formula  symmetry  system  functional  longest distance from N to its first shell of neighbours [Å]  mean transverse strain [%]
GeSn2N4  P21/m  -1% uniaxial strain along [001]  DFT-PBEsol  2.059  0.341